First-principles data

| Compound | Space group | System | Theory | Remark | Result |
|---|---|---|---|---|---|
| B82-AlZr2 | - | neutral Al_Zr (14-fold site), cell size N_atoms = 36 | PBEsol | - | average outward displacement of the defect's nearest neighbors -0.003 angstrom; greatest distance moved by any host atom 0.154 angstrom |
| Si5PC2 | P1 | middle pair | LDA | - | electronic density of states near the Fermi level (within about 0.4 eV) 0.173 states/eV per atom; pair binding energy (negative = bound) -0.121 eV |
| C3Ge3Si4Sn2 | P3m1, trigonal | neutral Sn_Si (site 1 of 4), cell size N_atoms = 36 | SCAN | - | electronic density of states near the Fermi level (within about 0.4 eV) 0.105 states/eV per atom |
| CoTi(110) | Pm-3m, cubic | d_slab = 6.2 Å | PBEsol | - | mean nearest-neighbour (NN) spacing 2.467 angstrom; distance between the top and bottom atomic planes of the slab 4.280 angstrom; smallest interatomic separation 2.377 angstrom |
| B20 GeRh(001) | - | d_slab = 4.8 Å | r2SCAN | doubtful: it includes the strain energy of another functional's geometry | γ_surf 1.1 J/m2 |
| NZr2 | P4_2/mnm, tetragonal | - | PBEsol | - | a 5.371 angstrom; c-axis length 3.275 angstrom |
| Al2CdSe4 | I4_1/amd, tetragonal | Hg_Cd, 1/4 substitution | PBEsol | - | substitution energy E_sub 0.7 eV |
| GeSb2S2Te2 | R3m | - | rev-vdW-DF2 | - | a 4.077 angstrom; c-axis length 38.79 angstrom; volumetric mass density 5.671 g cm⁻³; mean nearest-neighbour (NN) spacing 2.820 angstrom; mean interlayer d-spacing 12.93 angstrom |
| Cl6GaTi | R3, rhombohedral | nanosheet, 2L | PBEsol | - | maximum site-projected spin moment 0.620 Bohr magnetons |
| HfGeO4 | Cmmm | - | LDA | - | theoretical smallest valence-to-conduction band gap at the same k-point 1.332 eV |
| In2PSb | P3m1, trigonal | - | PBEsol | - | atomic volume 30 Å³/atom |
| HfS6Ti | - | nanosheet | PBE | doubtful | conduction band minimum below the vacuum level 5.0 eV |
| In2SeTe | R3m, rhombohedral | - | PBE+D3(BJ) | - | atomic volume 32 Å³/atom |
| CoFeNi2 | Pmmm, orthorhombic | - | PET-OMat-S (machine-learned potential) | - | formation energy 0.0 eV/atom |
| CoNiB2 | Pmc21 | - | PBE | without LO-TO splitting | top zone-centre optical mode 762 cm-1 |
| Cd2MgO4Zn | Pm, monoclinic | neutral Vac_Mg, cell size N_atoms = 32 | PBEsol | - | total spin magnetic moment of the cell 1.951 Bohr magnetons; maximum site-projected spin moment 0.244 Bohr magnetons |